DFT results

According to r²SCAN+rVV10, a fcc Ag(110)/hexagonal Hf₅Al₃N(0001) junction, lattice match 3 has an interface separation energy of 2.96 J m⁻², a shortest interfacial contact distance of 2.42 Å and a Φ(Ag) − Φ(Hf₅Al₃N) of 1.09 eV.
According to r²SCAN+rVV10 with HSE06 band edges, I4/mmm Sr2ZnN2(110) on P-62m SrAs(10-10) has a band offset VBM(Sr₂ZnN₂) − VBM(SrAs) of -0.888 eV and a band offset CBM(Sr₂ZnN₂) − CBM(SrAs) of 0.161 eV.
At the r²SCAN+rVV10 level, P-3m1 BaMg2As2(0001) on Fd-3m Si(110), fit 2 shows an interface separation energy of 1.06 J m⁻², a shortest interfacial contact distance of 2.49 Å and an interface dipole of -1.91 eV.
At the r²SCAN+rVV10 with HSE06 band edges level, the cubic InSb(110)/tetragonal BaTiO₃(110) interface shows a band offset VBM(InSb) − VBM(BaTiO₃) of 2.98 eV and a band offset CBM(InSb) − CBM(BaTiO₃) of -0.212 eV.
According to r²SCAN+rVV10 with HSE06 band edges, the tetragonal Ba₂OTe(001)/monoclinic ZrS₃(001) interface, lattice match 2 has a band offset VBM(Ba₂OTe) − VBM(ZrS₃) of 1.61 eV and a band offset CBM(Ba₂OTe) − CBM(ZrS₃) of 2.06 eV.
According to HSE06 hybrid DFT, HgMgSe₂ (No. 31) has a calculated minimum direct band gap of 1.32 eV and a calculated energy gap including spin-orbit interaction of 1.26 eV.
At the r²SCAN+rVV10 level, a kagome CoSn(10-10)/cubic AlP(110) junction (remark: this method failed a lab check: work of separation) shows an interface separation energy of 1.69 J m⁻².
According to r²SCAN+rVV10 with HSE06 band edges, the rhombohedral Sr₂NBr(0001)/hexagonal MoTe₂(0001) interface has a band offset VBM(Sr₂NBr) − VBM(MoTe₂) of -0.671 eV and a band offset CBM(Sr₂NBr) − CBM(MoTe₂) of 0.999 eV.
At the r²SCAN+rVV10 with HSE06 band edges level, an In2Se3-tet/WTe₂ heterobilayer (remark: this method failed a lab check: barrier for holes) shows a band offset VBM(WTe₂) − VBM(In₂Se₃-tet) of 0.710 eV.
At the r2SCAN meta-GGA level, InSrGe (No. 129) shows an atomic volume of 28.5 A^3/atom.
According to r²SCAN+rVV10 with HSE06 band edges, the tetragonal ZrO₂(001)/monoclinic SrSiO₃(11-1) interface has a band offset VBM(ZrO₂) − VBM(SrSiO₃) of 0.130 eV and a band offset CBM(ZrO₂) − CBM(SrSiO₃) of -0.635 eV.
According to derived from HSE06 and from an estimate of the branch point (r²SCAN), strontium trisulfide (No. 51) has a shifted charge neutrality level (CNL) above the VBM of 0.009 eV.
At the r²SCAN+rVV10 with HSE06 band edges level, α-B₆O(01-12) with an AlB2-type ThNi₂(10-11) overlayer (remark: this method failed a lab check: a barrier's change between two metals on one substrate) shows an n-SBH of 0.967 eV and a p-SBH of 1.84 eV.
At the r²SCAN+rVV10 level, C2/c Nb2O5(100) on Pnma SrCO3(100) shows an interface separation energy of 1.21 J m⁻², a shortest interfacial contact distance of 2.25 Å and an interface dipole of 0.870 eV.
According to r²SCAN+rVV10 with HSE06 band edges, P21/c MoO2(10-1) on R-3m LiCoO2(0001) (remark: this method failed a lab check: a barrier's change between two metals on one substrate) has an n-SBH of 2.52 eV and a p-SBH of 1.73 eV.
At the r²SCAN+rVV10 with HSE06 band edges level, α-BiTaO₄(010) with a tetragonal W₅Si₃(101) overlayer (remark: this method failed a lab check: a barrier's change between two metals on one substrate) shows an n-SBH of 1.44 eV and a p-SBH of 2.77 eV.